formula, symmetry, system, method, remark, bulk modulus B0 [GPa]
VPdCoNi, "Pmmm, #47", -, LDA, -, 265
Sc2SbSe, "R-3m, #166", -, MACE-MPA-0 (machine-learned potential), -, 65
Sc4Ag2HgAl, "R-3m, #166", keeping the Sc4Ag2ZnAl lattice, r²SCAN, -, 101
W2Ru5Pt, "Amm2, #38", -, PET-OMat-S (machine-learned potential), -, 284
CdSiCl6, "R-3, #148", -, PBEsol, -, 32
Li2Ba2AsBi, "P-6m2, #187", -, PBEsol, -, 34
Hf2AgAs4, "P-4m2, #115", -, PET-MAD-S 1.6 (machine-learned potential), -, 97
Cu2AlGaO4, "R-3m, #166", -, HSE12s, -, 184
Na3NbS2Se2, "Cmm2, #35", -, PBEsol, -, 8
Au2Si, Fm-3m, -, BLYP, -, 87
Y6NbSe12, "R-3, #148", -, MACE-MPA-0 (machine-learned potential), -, 43
MnAl2, P4/mmm, on the lattice of MnGa2, optPBE-vdW, -, 96
RbCoCrF6, P312, -, PET-OMat-S (machine-learned potential), -, 35
CrCd3, Pm-3m, -, MACE-MPA-0 (machine-learned potential), not the ground state, 61
KAcFeH6, "P3m1, #156", -, r²SCAN, -, 39
Zr2SOH2Br2, "Pm, #6", -, rev-vdW-DF2, -, 44
Cu2ZnPbS4, "I-42m, #121", -, PET-OMat-S (machine-learned potential), -, 63
CsAgGeF6, "P312, #149", -, PBEsol+D3, -, 29
ReNi5Al, "P4/mmm, #123", -, PET-OMat-S (machine-learned potential), -, 171
CaAt2, "P-3m1, #164", -, HSE06+D3, -, 10
Li4CoN2, "Immm, #71", -, PET-OMat-S (machine-learned potential), -, 50
HfV3Mg2C2, "P3m1, #156", -, PET-OMat-S (machine-learned potential), -, 100
Mn2PbAl, "P4/mmm, #123", -, MACE-MPA-0 (machine-learned potential), doubtful: it relaxed to a cell whose proportions differ from the given one's by over 8%, 69
Cd3Be5Se4Te4, "R3m, #160", -, PET-OMat-S (machine-learned potential), -, 48
PbSn4Se5, I4/m, -, PET-OMat-S (machine-learned potential), -, 46
NbFe2Si, Fm-3m, -, PBEsol, -, 256
CdSc2O4, "Fd-3m, #227", at p = 4 GPa, HSE06, -, 173
PbCa3O4, "Pm-3m, #221", -, PBEsol+D3, -, 114
BaMgSbH, "P4/nmm, #129", -, PBEsol+D3, -, 37
Co2Ni9As, "P4/mmm, #123", -, PET-OMat-S (machine-learned potential), -, 187
PbCdSe2, Pmmn, -, r2SCAN+rVV10, -, 27
SrPtAl, "P2_13, #198", -, PET-OMat-S (machine-learned potential), -, 58